Simulation summary

We ran r2SCAN+rVV10 on the etch step (*CH2)SiF2(CH3) + HF(g) → *CH3 + SiF3(CH3)(g) (HF breaking the last Si-C back bond) on (101)-oriented α-cristobalite SiO2 with 4.9 single surface silanol groups per square nanometer (1.63 nm² cell) and found that its change in outward dipole moment per cell after the reaction step and removal of any gaseous product, relative to the surface before the step is 0.18 e Å.
We ran r2SCAN+rVV10 on the etch step (*N)3SiF + HF(g) → (*N)2SiF2 + *NH (HF breaking the Si-N back bond, with a neighbouring group of the surface as the proton's relay) on a-Si3N4 surface model with 4.3 NH2 sites and 4.3 NH sites per nm² (at the Si that starts bonded to F at 1.61, N at 1.74, N at 1.74 and N at 1.75 Å, whose 1.74 Å bond breaks, 1.16 nm² cell) (remark: its edge-sharing tetrahedra may be unusually reactive; one patch of a glass that a learned potential made; one site of one small amorphous model; the surface is metastable, as it has a lower form) and found that its outward dipole moment of the cell with the products adsorbed, relative to the unreacted surface is -0.14 e Å.
When the etch step (*Si)2SiCl2 + HF(g) → (*Si)SiCl2F + *SiH (HF breaking the Si-Si back bond; once the site has reacted with 1 Cl2) on (100) silicon with a 2×1 dimer reconstruction and every dimer atom singly Cl-terminated (1.18 nm² cell) is calculated with r2SCAN+rVV10 (remark: includes the strain of a crowded layer), the change in outward dipole moment per cell from the initial surface to the transition state is 0.07 e Å, the partial atomic charge (Hirshfeld) of the reacting F in the transition structure is -0.07 e, the partial atomic charge (Hirshfeld) of the reacting H in the transition structure is 0.10 e and the outward dipole moment of the cell with the products adsorbed, relative to the unreacted surface is 0.00 e Å.
We ran r2SCAN+rVV10 on the etch step *NH + HBr(g) → Br (on 1 Ga) + *NH-H (HBr splitting its H-Br bond) on GaN(10-10), with one F on each top Ga and one H on each top N (0.99 nm² cell) and found that its outward dipole moment of the cell with the products adsorbed, relative to the unreacted surface is -0.05 e Å.
We ran r2SCAN+rVV10 on the etch step (*NH)2(*O)Si(OH) + HF(g) → (*NH)2SiF(OH) + *OH (HF breaking the Si-O back bond, with a neighbouring group of the surface as the proton's relay) on amorphous Si2N2O with 1.7 NH2, 3.4 OH and 3.4 NH per nm² (at the Si that starts bonded to O at 1.62, O at 1.66, N at 1.70 and N at 1.73 Å, whose 1.66 Å bond breaks, 1.18 nm² cell) (remark: its edge-sharing tetrahedra may be unusually reactive; one patch of a glass that a learned potential made; one site of one small amorphous model; the surface is metastable, as it has a lower form) and found that its outward dipole moment of the cell with the products adsorbed, relative to the unreacted surface is 0.03 e Å.
When the reaction As4(g) → As4* (adsorption of a growth species) on hydrogen-covered GaP(001)-(2×2) surface (one H on each dimer, 1.18 nm² cell) is calculated with r2SCAN+rVV10, the change in the cell's outward dipole (with the molecule adsorbed, from the slab before adsorption) is 0.07 e Å.
When the reaction SnH3* + H* → SnH2* + H2(g) (elimination from an adsorbed fragment; the group's H leaves with the other site's H) at the two atoms of one dimer (Ge-SnH3 and Ge-H) on 2×1-reconstructed Si(001) with all other surface sites terminated by H (2.36 nm² cell) is calculated with r2SCAN+rVV10 (remark: the path's product lies well above the lowest), the change in outward dipole moment per cell from the pre-reaction to the post-reaction surface (any gaseous product removed) is 0.24 e Å.
When a neutral C atom on Si's site in clean Si(001)-2×1, strained by +1.5% in its plane (2.44 nm² cell) is calculated with r2SCAN+rVV10, the change in the cell's outward dipole (with C in the top atomic layer, from the slab with C in the ninth atomic layer) is 0.08 e Å, the change in the cell's outward dipole (with C in the second atomic layer, from the slab with C in the ninth atomic layer) is -0.01 e Å, the change in the cell's outward dipole (with C in the third atomic layer (between the dimer rows), from the slab with C in the ninth atomic layer) is -0.01 e Å, the change in the cell's outward dipole (with C in the third atomic layer (under a dimer row), from the slab with C in the ninth atomic layer) is -0.01 e Å, the change in the cell's outward dipole (with C in the fourth atomic layer (between the dimer rows), from the slab with C in the ninth atomic layer) is -0.02 e Å and the change in the cell's outward dipole (with C in the fourth atomic layer (under a dimer row), from the slab with C in the ninth atomic layer) is 0.03 e Å.
When the etch step (*Ge)2(*GeH)GeH + CF2(g) → (*Ge)2GeH-CF2-*GeH (CF2 inserting into the Ge-Ge dimer bond) on Ge(100)-(2×1), with one H on each dimer atom (1.28 nm² cell) is calculated with r2SCAN+rVV10, the change in outward dipole moment per cell from the initial surface to the transition state is -0.01 e Å, the partial atomic charge (Hirshfeld) of the reacting C in the transition structure is 0.12 e and the outward dipole moment of the cell with the products adsorbed, relative to the unreacted surface is -0.21 e Å.
We ran r2SCAN+rVV10 on the etch step *Mg + *OH + HCl(g) → *Mg-Cl + H2O(g) (HCl turning OH into H2O) on hydroxylated MgO(111), with 13.1 bridging OH per nm² (0.91 nm² cell) (remark: the saddle covers only a later part of the step; the saddle may be that of another motion) and found that its change in outward dipole moment per cell from the initial surface to the transition state is -1.33 e Å.
We ran r2SCAN+rVV10 on the etch step CH2F2(g) → CH2F (on 1 O) + F (on 1 Al) (CH2F2 breaking its C-F bond) on bare α-Al2O3(0001) slab (1.37 nm² cell) and found that its outward dipole moment of the cell with the products adsorbed, relative to the unreacted surface is -0.62 e Å.